Compound & Case & Functional & Remark & Result \\
\hline
α-cristobalite SiO2(101) with 4.9 single silanols per nm² & N atom (in C7H15N2, which has no bond to the surface; bonded to H and 2 C; donating an H bond to O; one of 2 alike) of reacted N,N'-dimethyl-2,4-pentanediimine (enamine) (turned into C7H15N2 (with H from the slab, with no bond to the surface)), coverage 0.61 per nm² & r2SCAN ΔSCF on r2SCAN+rVV10 geometries & not checked against measurements; other products may be lower & core-level N 1s binding-energy shift (relative to N bonded to H and 2 C in gaseous Hnacnac) 0.78 eV; initial-state part of the N 1s shift (relative to N bonded to H and 2 C in gaseous Hnacnac) 1.64 eV; final-state (screening) part of the N 1s shift (relative to N bonded to H and 2 C in gaseous Hnacnac) -0.86 eV \\
beta-Si$_3$N$_4$ (0001) (clean surface) & N atom (in C3H8N; bonded to 2 C, and to Si of the surface) of the adsorbed product of the step Hf(NEtMe)4 → Hf(NEtMe)3* + NEtMe*, coverage = 0.67/nm2 & HSE06 ΔSCF on r2SCAN+rVV10 geometries & not checked against measurements; the surface is metastable, as it has a lower form; the product may have lower forms & XPS chemical shift of N 1s referenced to N bonded to 2 C and one Hf in TEMAHf vapor 0.59 eV \\